{"compound": "Cu2HgSnTe4", "space_group": "I-42m", "system": "Sb substituting for Sn, 1 in 4", "method": "GGA-PBEsol", "mean distance from the doped site to its 4 nearest neighbours [Å]": 2.860, "change in volume per atom [%]": 0.343}
{"compound": "intermetallic Fe2Co3Ni2(11-20) surface", "space_group": "R3m", "system": "t_film = 3.7 Å", "method": "r²SCAN", "net moment [μB/atom]": 1.92}
{"compound": "LiTlCl4", "space_group": "C2/m", "system": "neutral Li interstitial, 36-atom cell", "method": "r2SCAN+D3(BJ)", "largest shift of a host atom [Å]": 0.675}
{"compound": "Fe4CoPd2Ni", "space_group": "P4mm", "system": "(110) surface, 7.5 Å film", "method": "GGA-PBEsol", "surface energy [J/m2]": 2.37}